When HfV3N4 [#166] is calculated with PET-MAD-S 1.6 (machine-learned potential), the c44 is 168.6 GPa.

We ran GGA-PBEsol on rocksalt CdO (at a pressure of 8 GPa) and found that its mean density of states in a window of roughly ±0.2 eV centred on EF is 0.039 states/eV per atom.

As measured, SiC (phase not stated) has a formation enthalpy of -15 kcal/mol (298 K). We ran PET-OMat-S (machine-learned potential) on 27R-SiC and found that its formation energy is -0.3 eV per atom.

We ran r2SCAN meta-GGA on LiZnGa2 [#10] (in the unit cell of LiCdGa2) and found that its mean density of states in a window of roughly ±0.4 eV centred on EF is 0.327 states/eV per atom.